surface reaction SiH₃Cl* → SiH₃* + Cl* on CoSi (100), Co/Si-terminated, carrying 8.5 Cl per nm² beforehand, 1.17 nm² cell / rev-vdW-DF2 (remark: this method missed its lab check on clean surfaces' barriers; the saddle has no imaginary mode on a rigid slab; the layer rearranges into a higher form than its reference, and a lower one may exist; it binds differently on the clean surface) / ΔΔE_TS (covered − clean, each vs. gas phase): 4.15 eV
reaction Rh(acac)3* + O* → Rh(CH3C(O)CHC(CH2)O)(acac)2* + OH* on Rh(211) precovered with 5.6 O per nm², 1.78 nm² cell, acac: acetylacetonate / RPBE//rev-vdW-DF2 (remark: the clean surface's cell may differ in width) / ΔΔE_TS (covered − clean, each vs. gas phase): 1.11 eV
surface reaction TiBr₄* → TiBr₃* + Br* on aluminum-terminated Al₃Ti(110) precovered with 3.6 CH₃CH(CH₂)CH₃/nm², 1.4 nm² cell / optB88-vdW//rev-vdW-DF2 (remark: the same calculation in rev-vdW-DF2 missed its lab check on clean surfaces' barriers; the layer rearranges into a higher form than its reference, and a lower one may exist; it binds differently on the clean surface; the clean surface's value is doubtful) / ΔΔE_TS (covered − clean, each vs. gas phase): 2.41 eV
Ti(CH₃)Cl₃* → Ti(CH₂)Cl₃* + H* on Si-terminated C54-TiSi₂(111) with preadsorbed CH₃ at 8.8 nm⁻², 1.36 nm² cell / optB88-vdW//rev-vdW-DF2 (remark: the same calculation in rev-vdW-DF2 missed its lab check on clean surfaces' barriers; the surface itself rearranges; the layer rearranges into a higher form than its reference, and a lower one may exist; may include a further rebuilding of the surface; the clean surface was searched harder than the layer; it binds differently on the clean surface) / ΔΔE_TS (covered − clean, each vs. gas phase): 1.81 eV
the reaction Al(CH3)2Cl* → Al(CH3)2* + Cl* on Al-terminated Al3Ta(110) precovered with 8.6 Cl per nm², 1.4 nm² cell / rev-vdW-DF2 (remark: this method missed its lab check on clean surfaces' barriers; the layer has a lower arrangement that the search missed; the surface itself rearranges; the layer rearranges into a higher form than its reference, and a lower one may exist; may include a further rebuilding of the surface; the clean surface was searched harder than the layer; the clean surface's value is doubtful) / ΔΔE_TS (covered − clean, each vs. gas phase): 2.55 eV
reaction Ru(PhEt)(chd)* → Ru(cyclo[CH2CHCHCHCHCH])(PhEt)* + H* on Ru(10-15) precovered with 11.8 H per nm², 1.69 nm² cell, PhEt: ethylbenzene, chd: 1,3-cyclohexadiene / optB88-vdW//rev-vdW-DF2 (remark: the same calculation in rev-vdW-DF2 missed its lab check on clean surfaces' barriers; the barrier may be too low, as DFT didn't follow the whole path) / ΔΔE_TS (covered − clean, each vs. gas phase): 2.03 eV
dissociation of adsorbed SiH₂I₂ into adsorbed SiH₂I and I on the Br-covered, Si-terminated NbSi₂(101̄2) surface (6.5 Br nm⁻²), 1.53 nm² cell / r²SCAN+rVV10//rev-vdW-DF2 (remark: the same calculation in rev-vdW-DF2 missed its lab check on clean surfaces' barriers; the surface itself rearranges; the layer rearranges into a higher form than its reference, and a lower one may exist; the barrier may be too low, as DFT didn't follow the whole path; it binds differently on the clean surface) / ΔΔE_TS (covered − clean, each vs. gas phase): 2.93 eV
the reaction Ru(EtCp)2* → Ru(cyclo[C(CHCH3)CHCHCHCH])(EtCp)* + H* on Al-terminated RuAl(100) precovered with 6.2 CH3 per nm², 1.61 nm² cell / RPBE//rev-vdW-DF2 (remark: it binds differently on the clean surface) / ΔΔE_TS (covered − clean, each vs. gas phase): 1.13 eV
reaction Ir(MeCp)(cod)* → Ir(cyclo[CCH2CH2CHCHCH2CH2CH])(MeCp)* + H* on Ir(211) precovered with 7.7 NH per nm², 1.82 nm² cell, cod: 1,5-cyclooctadiene / RPBE//rev-vdW-DF2 (remark: DFT didn't follow the whole path; it binds differently on the clean surface) / ΔΔE_TS (covered − clean, each vs. gas phase): 5.01 eV
the reaction MoCl5* + Al* → MoCl4* + AlCl* on Mo(321) precovered with 5.4 Al per nm², 1.11 nm² cell / optB88-vdW//rev-vdW-DF2 (remark: the same calculation in rev-vdW-DF2 missed its lab check on clean surfaces' barriers; the clean surface was searched harder than the layer) / ΔΔE_TS (covered − clean, each vs. gas phase): 2.04 eV
dissociation of adsorbed SiH₃Cl into adsorbed SiH₂Cl and H on the F-covered, Si-terminated TaSi₂(101̄2) surface (15.7 F nm⁻²), 1.53 nm² cell / rev-vdW-DF2 (remark: this method missed its lab check on clean surfaces' barriers; the layer has a lower arrangement that the search missed; the surface itself rearranges; counts from the reactant's rearranged layer; the top may be too high, as its layer is in a higher form than the reactant's; the search may have missed a lower arrangement of the layer; may include a further rebuilding of the surface; the saddle is mainly another motion than the bond's breaking; it binds differently on the clean surface) / ΔΔE_TS (covered − clean, each vs. gas phase): 1.73 eV
reaction OH* → H* + O* on Ni-terminated δ-Ni2Si(100) (axes b < a < c) precovered with 13.4 Si per nm², 1.05 nm² cell / rev-vdW-DF2 (remark: this method missed its lab check on clean surfaces' barriers; the barrier may be too high, as the path starts above the reactants' lowest state) / ΔΔE_TS (covered − clean, each vs. gas phase): -1.04 eV
decomposition of surface-bound SiH₃Cl to surface-bound SiH₃ and Cl on Si-terminated PtSi(011) (b < a < c) bearing an Si precoverage of 15.8 per nm², 1.58 nm² cell / optB88-vdW//rev-vdW-DF2 (remark: the same calculation in rev-vdW-DF2 missed its lab check on clean surfaces' barriers; the search may have missed a lower arrangement of the layer; it binds differently on the clean surface) / ΔΔE_TS (covered − clean, each vs. gas phase): -0.01 eV
SiH₄* → SiH₃* + H* on the Si-terminated tetragonal WSi₂(112) surface with 4.8 CH₃/nm² preadsorbed, 1.24 nm² cell / optB88-vdW//rev-vdW-DF2 (remark: the same calculation in rev-vdW-DF2 missed its lab check on clean surfaces' barriers; the saddle is mainly another motion than the bond's breaking; it binds differently on the clean surface) / ΔΔE_TS (covered − clean, each vs. gas phase): 0.29 eV
reaction ScBr3* + Al* → ScBr2* + AlBr* on Al/Sc-terminated Al3Sc(111) precovered with 16.4 Al per nm², 1.16 nm² cell / optB88-vdW//rev-vdW-DF2 (remark: the same calculation in rev-vdW-DF2 missed its lab check on clean surfaces' barriers; the surface itself rearranges; the layer rearranges into a lower form than its reference) / ΔΔE_TS (covered − clean, each vs. gas phase): 0.12 eV
reaction Ni(tmeda)Cl2* → NiCl2* + tmeda* on Al/Ni-terminated NiAl(110) precovered with 11.0 H per nm², 1.64 nm² cell, tmeda: tetramethylethylenediamine / optB88-vdW//rev-vdW-DF2 (remark: the same calculation in rev-vdW-DF2 missed its lab check on clean surfaces' barriers; the clean surface's value is doubtful; only an estimate, as no saddle converged; it binds differently on the clean surface) / ΔΔE_TS (covered − clean, each vs. gas phase): -0.10 eV
surface reaction Ni(CO)₄(a) → Ni(CO)₃(a) + CO(a) on Si-terminated NiSi₂(111) with Ni preadsorbed at 15.6 atoms nm⁻², 1.15 nm² cell / r²SCAN+rVV10//rev-vdW-DF2 (remark: the same calculation in rev-vdW-DF2 missed its lab check on clean surfaces' barriers; the saddle is mainly another motion than the bond's breaking; it binds differently on the clean surface) / ΔΔE_TS (covered − clean, each vs. gas phase): -1.41 eV
reaction Cu(Me-amd)* → Cu* + Me-amd* on Al-terminated θ-CuAl2(001) precovered with 2.2 Me-amd per nm², 1.83 nm² cell, Me-amd: N,N'-dimethylacetamidinate / optB88-vdW//rev-vdW-DF2 (remark: the same calculation in rev-vdW-DF2 missed its lab check on clean surfaces' barriers; the layer has a lower arrangement that the search missed; the saddle has no imaginary mode on a rigid slab; the surface itself rearranges; the clean surface was searched harder than the layer; the clean surface's cell may differ in width) / ΔΔE_TS (covered − clean, each vs. gas phase): -0.12 eV
surface reaction SiH₃Cl(ads) → SiH₂Cl(ads) + H(ads) on Ni/Si-terminated NiSi(111) initially covered with CO at 8.6 per nm², 1.16 nm² cell / optB88-vdW//rev-vdW-DF2 (remark: the same calculation in rev-vdW-DF2 missed its lab check on clean surfaces' barriers; the surface itself rearranges; the clean surface's value is doubtful; it binds differently on the clean surface) / ΔΔE_TS (covered − clean, each vs. gas phase): 0.80 eV
the reaction MoOCl* → MoO* + Cl* on Si-terminated Mo3Si(110) precovered with 11.8 O per nm², 1.35 nm² cell / rev-vdW-DF2 (remark: this method missed its lab check on clean surfaces' barriers; the layer has a lower arrangement that the search missed; the barrier may be too high, as the path starts above the reactants' lowest state; the surface itself rearranges; the layer rearranges into a higher form than its reference, and a lower one may exist) / ΔΔE_TS (covered − clean, each vs. gas phase): 1.16 eV
reaction OH* → H* + O* on Ru/Si-terminated CsCl-type RuSi(110) precovered with 10.3 O per nm², 0.97 nm² cell / rev-vdW-DF2 (remark: this method missed its lab check on clean surfaces' barriers; the layer has a lower arrangement that the search missed; the surface itself rearranges; counts from the reactant's rearranged layer; may include a further rebuilding of the surface; the barrier may be too low, as DFT didn't follow the whole path) / ΔΔE_TS (covered − clean, each vs. gas phase): -0.42 eV